Within r²SCAN, Al2O3 with a largely disordered AlLu metal gate, with 4.5 interfacial O atoms per nm² (remark: a learned potential made the glass; this method failed its lab check) is found to have an effective work function of 3.067 eV. amorphous SiO2/largely crystalline HfO2 with an oxide layer of 50% B and 50% Ra was studied in r²SCAN (remark: a learned potential made the glass), where its threshold shift equals -0.933 V, its added thickness equals 2.910 Å and its energy per cation from its crystalline oxide equals -1.029 eV. Within r²SCAN, Al2O3 with a BeNb metal gate (remark: a learned potential made the glass) is found to have a work function of the parted electrode of 3.870 eV and a unrelaxed work of separation of 2.749 J/m². Within r²SCAN, Ti on AlGaN2(0001) is found to have an interface energy of -3.14 J/m². R-3m RbDyO2(10-14) on F-43m AlSb(110) was studied in r2SCAN+rVV10, where its work of separation equals 0.79 J/m², its shortest distance across equals 1.77 Å and its interface dipole equals -3.03 eV. interstitial Cl at the NiSi(100)/Si(111) interface (areal density 1.3 × 10¹⁴ cm⁻²) was studied in HSE06 (remark: another sort of site lies lower; the contact is strongly strained; a lone dopant may differ; an idealized interface; the same calculation in r2SCAN failed its lab check), where its segregation energy (from the interior of Si) equals -1.44 eV, its segregation energy (from the interior of NiSi) equals -3.38 eV and its partition energy (inside NiSi less inside Si) equals 1.94 eV. Within r2SCAN+rVV10, NdZn(110) [Pm-3m] deposited on SrAs(10-10) [P-62m] (remark: this method failed a lab check: work of separation) is found to have a work of separation of 1.45 J/m². VTc(100) [Pm-3m] on top of Ge(100) [Fd-3m] was studied in r2SCAN+rVV10 with HSE06 band edges (remark: this method failed a lab check: a barrier's change between two metals on one substrate), where its electron barrier equals 0.76 eV and its hole barrier equals -0.09 eV. Within r2SCAN+rVV10 with HSE06 band edges, NbSi2(10-10) [P6_222] on top of AlInP2(112) [P-4m2] [zincblende (110)] (remark: this method failed a lab check: a barrier's change between two metals on one substrate) is found to have an electron barrier of 1.11 eV and a hole barrier of 1.08 eV. Within a dielectric-dependent hybrid + SOC, the SrZrO3/PbZrO3 heterojunction, (001) orientation, at the in-plane lattice constant of BiSc0.25In0.75O3 is found to have a hole barrier from the first layer into the second of -1.327 eV, a calculated first layer's gap of 5.915 eV and a calculated second layer's gap of 3.494 eV. I-42d MgSiAs2(001) on F-43m BeTe(100), fit 2 was studied in r2SCAN+rVV10 (remark: not checked against measurements), where its valence offset (film less substrate) equals -0.46 eV and its conduction offset (film less substrate) equals -1.05 eV. Within r²SCAN, Al2O3 with a crystalline W3Mo metal gate, with 2 interfacial O atoms per nm² (remark: a learned potential made the glass) is found to have a work function of the parted electrode of 4.837 eV and a unrelaxed work of separation of 1.862 J/m². Within r2SCAN with HSE06 band edges, Ti2Pd on CdTe(001) (remark: this method failed its lab check) is found to have an electron barrier of 0.16 eV and a hole barrier of 1.09 eV. Within r2SCAN+rVV10, monolayer HfS2 contacted by Ru(10-11) is found to have a unrelaxed work of separation of 1.809 J/m², a spacing of 1.905 Å, a work function of the contact of 5.055 eV and a change of vacuum level on adding the sheet of 0.031 eV. Within r2SCAN+rVV10, Co(0001) deposited on BaWO4(101) (scheelite type) is found to have a spacing of 2.41 Å. Within r2SCAN+rVV10 with dielectric-dependent hybrid r2SCAN band edges, the BeTe(100) [F-43m]/AlAs(100) [F-43m] heterointerface, coincidence cell 2 is found to have a valence offset (film less substrate) of 0.66 eV.